Calculations on BTe3O3F15 (P63/m) ((0001) biaxial strain, ε_∥ = +3%, ε_⊥ = 0) with PET-OMAD-S+D3(BJ) (machine-learned potential) yield an energy relative to the unstrained cell of 2.140 meV/atom and a mean in-plane stress, positive in tension of 0.613 GPa.

Calculations on sodium silver hafnium telluride (NaAg3HfTe4) (P-43m) (under uniaxial strain of +1.6% in the [001] direction) with SevenNet-0 (machine-learned potential) yield an energy relative to the unstrained cell of 0.416 meV/atom and a uniaxial stress, positive in tension of 0.254 GPa.

With SevenNet-l3i5 (machine-learned potential), we obtain for Ta3Cr2Mo4 (P-3m1) (+2.25% uniaxial strain along [1-100]) an energy relative to the unstrained cell of 2.483 meV/atom and a uniaxial stress, positive in tension of 2.298 GPa.

With PET-OMat-S (machine-learned potential), we obtain for MnFe3PtNi3 intermetallic (Imm2) (-1% (001) biaxial strain) an energy relative to the unstrained cell of 1.259 meV/atom and a mean in-plane stress, positive in tension of -1.678 GPa.

With SevenNet-l3i5 (machine-learned potential), we obtain for PtMn (P4/mmm) (+2.25% uniaxial strain along [100], other dimensions held) an energy relative to the unstrained cell of 4.972 meV/atom and a uniaxial stress, positive in tension of 4.519 GPa.

With Stillinger-Weber (force field), we obtain for wurtzite zinc telluride (P63mc) ([11-20] axis strained by +2%, remaining dimensions unchanged) an energy relative to the unstrained cell of 2.874 meV/atom and a uniaxial stress, positive in tension of 1.657 GPa.

With DFT (r2SCAN), we obtain for a two-dimensional structure of Hf4Se3Te5 (isotropic in-plane strain of +0.75%) an energy relative to the unstrained cell of 0.981 meV/atom and a mean in-plane stress, positive in tension of 0.546 N/m.

Calculations on ZrTe5 (zirconium pentatelluride) (Cmcm) (-1% (001) biaxial strain) with MACE-MPA-0+D3(BJ) (machine-learned potential) yield an energy relative to the unstrained cell of 1.208 meV/atom and a mean in-plane stress, positive in tension of -0.605 GPa.